Calculated properties

## Cu [Fm-3m], Co-O pair (Co on Cu's site and interstitial O), 108-site supercell, 4.04 Å apart, sharing 1 host neighbour, O beside 6 Cu
r2SCAN results
minimum O-Cu distance: 1.96 Å